Simulation summary

Compound & Space group & Case & Method & Remark & Result \\
\hline
In$_5$NAs$_3$Sb & No. 160 & Se$_{\mathrm{Sb}}$, 1 in every 4 substituted & r2SCAN & - & a 4.220 Å; cell length c 52.19 Å; average nearest-neighbor distance at the 4-coordinate dopant site 2.736 Å; change in average atomic volume -0.514 % \\
NaH & Fm-3m & (001) surface, 11.9 Å film & LDA & - & E$_{surf}$ 0.3 J m⁻² \\
Pb$_7$S$_3$Se$_4$ & No. 12 & - & r2SCAN & doubtful & CBM effective mass 0.16 m0 \\
HfPTe & C2/m & neutral Hf vacancy, 30-atom cell, from the pure elements & PBEsol & - & formation energy 4.7 eV \\
CrIr$_3$ & No. 221 & (1 1 1) slab, film thickness 6.5 Å & MACE-MPA-0 (machine-learned potential) & - & E$_{surf}$ 2.5 J m⁻² \\
ordered YP$_{0.8}$Sb$_{0.2}$ & No. 166 & (11$\bar{2}$0) slab, film thickness 8.0 Å & HSE06 & doubtful & computed VBM–CBM gap 0.3 eV \\
Mg$_4$RhNi & No. 123 & (1 1 0) slab, film thickness 8.8 Å & PBEsol & - & E$_{vac}$ − E$_F$ 4.0 eV \\
MnCo$_3$Al$_4$ & No. 123 & (1 1 0) slab, film thickness 4.0 Å & HSE06 & doubtful: it includes the strain energy of another functional's geometry & E$_{surf}$ 1.6 J m⁻² \\
MnPd$_5$ & No. 12 & - & PBEsol+DMFT & not the ground state & computed VBM–CBM gap 0.0 eV \\
La$_5$PtZn$_4$ & No. 123 & - & PBEsol & without LO-TO splitting & highest-frequency Γ mode without LO–TO splitting 127 cm⁻¹ \\
zinc-blende BeSe & F-43m & - & PBEsol & - & cell volume per atom 17 Å3/atom \\
W$_4$Ir$_5$Zn & No. 123 & - & MACE-MPA-0 (machine-learned potential) & - & c$_{44}$ 181.1 GPa; Poisson's ratio (Voigt–Reuss–Hill average) 0.259; isotropic aggregate V$_P$ 5.282 km/s; aggregate shear-wave velocity V$_S$ 3.014 km/s; θ$_D$ from elastic constants 404.8 K \\
ordered Cs$_{0.5}$Rb$_{0.5}$H & No. 65 & neutral Cs$_{\mathrm{Rb}}$, referenced to the elemental phases, 32 atoms per supercell, biaxial ε$_∥$ = +1.2% in (110) & LAK & doubtful: it includes the strain energy of another functional's geometry & formation energy 0.0 eV \\
Hf2Se3Te & Pm & neutral Se-on-Te antisite, 24-atom cell, from the pure elements & HSE06+D3(BJ) & doubtful: it includes the strain energy of another functional's geometry & formation energy -0.7 eV \\
ordered Mg$_{0.5}$Zn$_{0.5}$Sc & No. 99 & neutral V$_{\mathrm{Zn}}$, supercell of 32 atoms & PBEsol & - & electronic DOS in a window of about ±0.4 eV centered on the Fermi energy 1.069 states/eV per atom \\
Al$_2$CS & No. 122 & (1 1 0) slab, film thickness 7.1 Å & PBEsol & - & E$_{surf}$ 1.6 J m⁻² \\